First-principles data

At the r²SCAN+U level, monoclinic Mn₁₆NaO₃₂ (Pm) shows a density of 4.31 g/cm³ and an energy above competing phases of 6 meV/atom.